Simulation summary

YMnSi [Pnma] / r2SCAN+rVV10 / density of states N(E) averaged over approximately EF ± 0.4 eV: 0.630 states/eV per atom / largest atomic spin magnetic moment: 3.775 μB
F₆RhSr [R3̄m] / DFT (LDA) / density of states N(E) averaged over approximately EF ± 0.4 eV: 0.669 states/eV per atom / spin polarization near the Fermi level: -45.56 % / largest atomic spin magnetic moment: 0.615 μB
AgPt₅ [P4/mmm], neutral vacancy on the Pt sublattice (site 1 of 3), 24-atom supercell / hybrid DFT (HSE06) / density of states N(E) averaged over approximately EF ± 0.4 eV: 0.706 states/eV per atom
MoNiP [Pnma], Cr replacing Mo, 1 in every 8 substituted / DFT (r2SCAN) / density of states N(E) averaged over approximately EF ± 0.4 eV: 0.653 states/eV per atom / spin polarization near the Fermi level: 5.18 % / total spin moment per cell: 4.098 μB / largest atomic spin magnetic moment: 3.076 μB
MgLaPd4In2 [R-3m], Pb substituting for Mg, 1 in 4 / SCAN+rVV10 / density of states N(E) averaged over approximately EF ± 0.4 eV: 0.461 states/eV per atom
Ag₂Cu₃NiSn₂ [Pmm2], neutral antisite Ni on the Cu sublattice (next to 4 Ag, 4 Cu and 4 Sn), 32-atom supercell / DFT (r2SCAN) / density of states N(E) averaged over approximately EF ± 0.4 eV: 0.364 states/eV per atom
PtAgBi2O6 [R3] / DFT (r2SCAN) / density of states N(E) averaged over approximately EF ± 0.4 eV: 0.303 states/eV per atom
MoNbS₁₀Ta₃ [R3m] / DFT (LDA) / density of states N(E) averaged over approximately EF ± 0.4 eV: 0.546 states/eV per atom